Simulation summary

BEEF-vdW predicts that the Co_Ni defect (10-fold site) in monoclinic Ni₄Pd₃PtSi₈ (Pm, monoclinic) (substituted fraction x = 1/8) (remark: doubtful: it includes the strain energy of another functional's geometry) has a substitution energy of -0.2 eV. r2SCAN gives a (001)-cut slab of MnZrGe (slab thickness of about 14 Å, surface indexed in the ordered cell) an electronic density of states near the Fermi level (within about 0.2 eV) of 0.615 states/eV per atom, a spin polarization P close to the Fermi level of -15.63 % and a maximum site-projected spin moment of 2.735 μ_B. r2SCAN gives the (100) face of tetragonal Ga₂CuLaMg (I-4m2, tetragonal) (film thickness 6.4 Å) a nearest-neighbor distance averaged over all atoms of 2.652 Å, a slab thickness between the outermost nuclei of 4.575 Å and a min. internuclear distance of 2.470 Å. SevenNet-l3i5 (machine-learned potential) gives the P_N defect in orthorhombic AuTi₃N (Cmcm, orthorhombic) (substituted fraction x = 1/6) a substitution energy of 2.1 eV.